{"formula": "titanium tellurite", "sg": "Ia-3", "xc": "r²SCAN", "average on-site force constant of Ti [N/m]": 293, "average on-site force constant of Te [N/m]": 402, "average on-site force constant of O [N/m]": 207}
{"formula": "Al₂LiNaTe₄", "sg": "I-4", "xc": "r²SCAN+rVV10", "average on-site force constant of Na [N/m]": 37, "average on-site force constant of Li [N/m]": 26, "average on-site force constant of Al [N/m]": 139, "average on-site force constant of Te [N/m]": 101}
{"formula": "Pr₄Si₃S₁₂", "sg": "R3c", "xc": "r²SCAN", "average on-site force constant of Pr [N/m]": 114, "average on-site force constant of Si [N/m]": 304, "average on-site force constant of S [N/m]": 143}
{"formula": "Pt₄Ti₂HfSb₄", "sg": "I-42m", "xc": "r²SCAN", "average on-site force constant of Hf [N/m]": 230, "average on-site force constant of Ti [N/m]": 161, "average on-site force constant of Pt [N/m]": 190, "average on-site force constant of Sb [N/m]": 174}
{"formula": "LiGeTaO₅", "sg": "P2₁/c", "xc": "r²SCAN", "average on-site force constant of Li [N/m]": 58, "average on-site force constant of Ge [N/m]": 590, "average on-site force constant of Ta [N/m]": 530, "average on-site force constant of O [N/m]": 267}
{"formula": "VZrO₄", "sg": "P2/c", "xc": "r²SCAN+U", "average on-site force constant of Zr [N/m]": 303, "average on-site force constant of V [N/m]": 392, "average on-site force constant of O [N/m]": 228}
{"formula": "P₂S₇", "sg": "P-1", "xc": "r²SCAN+rVV10", "average on-site force constant of P [N/m]": 370, "average on-site force constant of S [N/m]": 168}
{"formula": "MnNiDy₂O₆ double perovskite", "xc": "r²SCAN+U", "average on-site force constant of Dy [N/m]": 228, "average on-site force constant of Ni [N/m]": 223, "average on-site force constant of Mn [N/m]": 472, "average on-site force constant of O [N/m]": 201}
{"formula": "BiN₂F₅", "sg": "Immm", "xc": "r²SCAN+rVV10", "average on-site force constant of Bi [N/m]": 630, "average on-site force constant of N [N/m]": 809, "average on-site force constant of F [N/m]": 133}
{"formula": "CaLaO₄", "sg": "Cm", "xc": "r²SCAN", "average on-site force constant of Ca [N/m]": 108, "average on-site force constant of La [N/m]": 210, "average on-site force constant of O [N/m]": 173}
{"formula": "TlKCl₄", "sg": "I4₁/a", "xc": "r²SCAN+rVV10", "average on-site force constant of K [N/m]": 32, "average on-site force constant of Tl [N/m]": 162, "average on-site force constant of Cl [N/m]": 63}
{"formula": "1T-chromium diselenide", "xc": "r²SCAN+rVV10", "average on-site force constant of Cr [N/m]": 120, "average on-site force constant of Se [N/m]": 111}
{"formula": "Mn₂TbSi₂", "sg": "I4/mmm", "xc": "r²SCAN", "average on-site force constant of Tb [N/m]": 117, "average on-site force constant of Mn [N/m]": 144, "average on-site force constant of Si [N/m]": 157}
{"formula": "Ga₂ZnSe₂S₂", "sg": "C2", "xc": "r²SCAN", "average on-site force constant of Zn [N/m]": 100, "average on-site force constant of Ga [N/m]": 172, "average on-site force constant of Se [N/m]": 143, "average on-site force constant of S [N/m]": 146}
{"formula": "GaLa₅Se₈", "sg": "I-4", "xc": "r²SCAN+rVV10", "average on-site force constant of La [N/m]": 104, "average on-site force constant of Ga [N/m]": 17, "average on-site force constant of Se [N/m]": 82}
{"formula": "AuK₃Se₂", "sg": "R-3c", "xc": "r²SCAN+rVV10", "average on-site force constant of K [N/m]": 31, "average on-site force constant of Au [N/m]": 120, "average on-site force constant of Se [N/m]": 89}